Simulation summary

compound & symmetry & system & method & remark & formation energy from the elements [eV per atom] \\
\hline
SrCaPd2Ga4Si2 & C2 & - & vdW-DF-C09 & - & -0.61 \\
TaPdTe₂ & P2₁/c & atomically thin sheet, layer count 1 & LDA & doubtful: it includes the strain energy of another functional's geometry & -0.23 \\
Ga3Al2As4Sb & Cm & - & r2SCAN & - & -0.45 \\
LiAgAl₂S₄ & I4̄ & - & PBEsol & - & -1.03 \\
MgCd₄S₅ & I4̄m2 & - & PET-OMat-S+D3(BJ) (machine-learned potential) & - & -0.85 \\
Mg₃LaY₂Ir₃ & Amm2 & - & r²SCAN+SOC & doubtful: it includes the strain energy of another functional's geometry & -0.66 \\
Mg₂ScPd & F4̄3m & - & r2SCAN & - & -0.42 \\
Ti₃NSe & Cmcm & - & r2SCAN & - & -1.35 \\